{"formula": "intermetallic Sc2HfIr2", "sg": "P-3m1, #164", "case": "+2.25% uniaxial strain parallel to [11-20]", "xc": "BLYP", "volume [Å³ per atom]": 21}
{"formula": "In5B2Sb7", "sg": "I-4m2, #119", "xc": "PET-OMat-S (machine-learned potential)", "volume [Å³ per atom]": 31}
{"formula": "intermetallic PtPd2Au", "sg": "P4/mmm, #123", "xc": "hybrid DFT (HSE06)", "volume [Å³ per atom]": 16}
{"formula": "Zn4BeSe3Te2", "sg": "Imm2, #44", "xc": "DFT (r2SCAN)", "volume [Å³ per atom]": 24}
{"formula": "Al2MgSiO6", "sg": "R-3, #148", "xc": "SCAN+rVV10", "volume [Å³ per atom]": 9}
{"formula": "ZnMgKBO3Br2", "sg": "R3, #146", "xc": "SevenNet-l3i5 (machine-learned potential)", "volume [Å³ per atom]": 24}
{"formula": "TlGaCl3F3", "sg": "P1", "xc": "BLYP", "volume [Å³ per atom]": 22}
{"formula": "tantalum boride (Ta3B2)", "sg": "P4/mbm, #127", "xc": "DFT (LDA)", "volume [Å³ per atom]": 12}
{"formula": "LaAgCuIn3", "sg": "P-6m2", "xc": "PET-MAD-S 1.6 (machine-learned potential)", "volume [Å³ per atom]": 22}
{"formula": "ordered Hg0.2Zn0.8Te", "sg": "P3m1, #156", "xc": "DFT (r2SCAN)", "volume [Å³ per atom]": 30}
{"formula": "scandium selenide (Sc2Se3)", "sg": "Immm, #71", "case": "+0.5% uniaxial strain parallel to [010]", "xc": "SCAN+rVV10", "volume [Å³ per atom]": 24}
{"formula": "LaScP", "sg": "I4/mmm", "xc": "r2SCAN-L", "remark": "doubtful: the cell isn't fully relaxed", "volume [Å³ per atom]": 23}